Calculated properties

crystal & symmetry & method & volume [Å³/atom] \\
\hline
Hg$_{4}$SSe$_{2}$Te & C2 & DFT-r2SCAN & 30.1 \\
Co$_{3}$Ni & P4/mmm & vdW-DF2 & 11.8 \\